A neutral Pd interstitial in La₂Pd₆Sn in P3̄ (pure-element reservoirs, 27-atom supercell) was studied in PBEsol, where its formation energy equals 0.98 eV.
The neutral Ga vacancy (site 1 of 7) in Mg₃Ga₁₃ in Amm2 (32-atom supercell) was studied in r2SCAN, where its density of states within about 0.4 eV of the Fermi level equals 0.361 states/eV per atom.
BaAg₂InSe₄ in I4̄2m was studied in r2SCAN, where its lattice constant a equals 7.274 Å and its lattice constant c equals 8.290 Å.
Hf₂ZrNi(1 1 0) in P4/mmm (4.5 Å thick) was studied in mBEEF, where its work function equals 3.96 eV.
Cu₇GaAl₄ in P1̄ was studied in PET-OMat-S (machine-learned potential), where its bulk modulus equals 115 GPa.
SrMg₂Ag in Cmcm was studied in WC, where its computed band gap equals 0.00 eV.
Within r2SCAN, a (110) slab of La₂AuCu (about 8 Å thick, orientation given in the ordered crystal's axes, with silver in place of the outermost gold) is found to have a work function of 2.97 eV.
Within LDA+U, the neutral O vacancy in trimanganese tetraoxide in I4₁/a (28-atom supercell) is found to have a net spin moment of the cell of 12 μB and a largest spin moment on one atom of 4.597 μB.
NaSrBi(101̄0) in P6̄2m (21.6 Å thick) was studied in sX-LDA, where its computed smallest direct gap equals 0.352 eV.
Br substituting for S (3-fold site) in Ti4GaS8 in F-43m (3.12% Br) was studied in SCAN+rVV10, where its density of states within about 0.4 eV of the Fermi level equals 0.673 states/eV per atom.
MgIr2Sn2 in P-3m1 was studied in PET-OMat-S (machine-learned potential), where its elastic constant C44 equals 50.90 GPa, its Poisson's ratio (Hill average) equals 0.309, its longitudinal speed of sound in a polycrystal equals 4.104 km/s, its transverse speed of sound in a polycrystal equals 2.157 km/s and its elastic Debye temperature equals 267.5 K.
Within PBEsol, Ni substituting for Rh in a sheet of RhAlCl6 (1 in 4) is found to have a net spin moment of the cell of 1 μB and a largest spin moment on one atom of 0.812 μB.